Calculated properties

Compound & Case & Functional & Remark & F binding energy relative to interstitial F 5.8 Å into a-In2O3, positive if bound, EF at the CBM of a-In2O3 [eV] \\
\hline
Al replacing In, plus added F, near the interface of an amorphous HfO2 layer on amorphous In2O3 & in the amorphous In2O3, 3.0 Å away from interface 1 & HSE06 & one site in one model; includes a wider rearrangement of the stack; not checked against measurements & 0.91 \\